Simulation summary

1. KCuAgBiCl6 in R3: M08-HX calculated band gap 6.72 eV
2. Mg3AlN3 in P4/mmm: PBEsol elastic constant C33 238.6 GPa, elastic constant C44 12.26 GPa, Poisson's ratio (Hill average) 0.361
3. NaAg4Cl5 (sodium silver chloride) in I4/mmm, +0.75% [001] uniaxial strain: PBEsol (remark: without LO-TO splitting) highest zone-center phonon 206 cm-1
4. Cd-Zn-Ga compound CdZn2Ga in P4/mmm: PET-MAD-S 1.6 (machine-learned potential) volume 17.5 Å³/atom